r2SCAN molecular dynamics run on bare (110) surface of rutile SnO2, recoil ejection of Sn from the surface, Sn atom 1.59 Å below the topmost atom, with 5 Sn-O bonds to the surface, recoil along the outward surface normal, 1.29 nm² cell, 0 K (remark: not checked against measurements) finished: outward E_kin of Sn after escape (estimate for 16.08 eV recoil) = 0.71 eV, outward E_kin of Sn after escape (estimate for 21.16 eV recoil) = 5.79 eV